At the RPBE//rev-vdW-DF2 level, CH<sub>3</sub>CH<sub>2</sub>CH<sub>2</sub>(a) → CH<sub>3</sub>CH<sub>2</sub>CH(a) + H(a) on the Pt(111) facet shows an energy barrier for the surface reaction from the adsorbed initial state of 0.75 eV.
According to transition-state theory on r2SCAN+rVV10, the reaction Si-O + HBr → Si-Br + H-O of one molecule with one Si-O bond in phosphosilicate glass with one P to eight Si (modelled as Si32P4O74) (at one 1.62 Å bond picked as typical, with the attacked Si bonded to 4 O, and the leaving O to 2 Si at an angle of 148° to the bond) (remark: not checked against measurements; the glass is a bond-switching model; may be several orders of magnitude too high; rough, as the saddle's unstable mode wasn't resolved; no tunnelling or back reaction) has a log10 of the first-order rate constant in s⁻¹ at 25 °C for a molecule adjacent to the bond of -4.1 and a log10(r/s⁻¹) for the per-bond rate r at 25 °C and an equilibrium gas pressure of 1 bar of -28.3.